DFT results

gaseous GaCl2(AsH3), name: (arsine)dichlorogallium / ωB97X-D3(BJ) / Hirshfeld charge on the Ga atom 0.25 e / Hirshfeld charge on each Cl atom -0.27 e / Hirshfeld charge on the arsine ligand 0.28 e / Hirshfeld spin population on the Ga atom 0.68 / Hirshfeld spin population on each Cl atom 0.11 / Hirshfeld spin population on the arsine ligand 0.10
gaseous GaO⁻, singlet, anion of: gallium monoxide / ωB97X-D3(BJ) / Hirshfeld charge on the Ga atom -0.28 e / Hirshfeld charge on the O atom -0.72 e